DFT results

InGaSSe2 [Cc] by optB86b-vdW (remark: doubtful: it includes the strain energy of another functional's geometry) → energy of mixing ΔE_mix (reference states: In2SSe2 and Ga2SSe2, both in space group I41md) -2.868 meV atom⁻¹